1. gas-phase ligand exchange Pt(MeCp)(CH3)3 + Zn(C2H5)2 → Pt(C2H5)(MeCp)(CH3)2 + Zn(C2H5)(CH3): ωB97M-V//ωB97X-D3(BJ) (remark: not checked against measurements) ΔGr at 1 bar and 100 °C -20.3 kJ mol⁻¹, ΔGr at 1 bar and 200 °C -20.3 kJ mol⁻¹, ΔGr at 1 bar and 300 °C -20.4 kJ mol⁻¹, ΔGr at 1 bar and 400 °C -20.5 kJ mol⁻¹
2. vapor-phase reaction MeCpPtMe3 + BCl3 ⟶ MeCpPtMe2Cl + BCl2CH3: ωB97M-V//ωB97X-D3(BJ) (remark: not checked against measurements) ΔGr at 1 bar and 100 °C -19.4 kJ mol⁻¹, ΔGr at 1 bar and 200 °C -20.6 kJ mol⁻¹, ΔGr at 1 bar and 300 °C -21.8 kJ mol⁻¹, ΔGr at 1 bar and 400 °C -23.0 kJ mol⁻¹
3. the gas-phase ligand exchange Ir(acac)(CO)2 + BCl3 → IrCl(CO)2 + BCl2OC(CH3)(CHC(CH3)(O)), acac: acetylacetonate: ωB97M-V//ωB97X-D3(BJ) (remark: not checked against measurements) ΔGr at 1 bar and 100 °C -17.4 kJ mol⁻¹, ΔGr at 1 bar and 200 °C -19.3 kJ mol⁻¹, ΔGr at 1 bar and 300 °C -21.1 kJ mol⁻¹, ΔGr at 1 bar and 400 °C -23.0 kJ mol⁻¹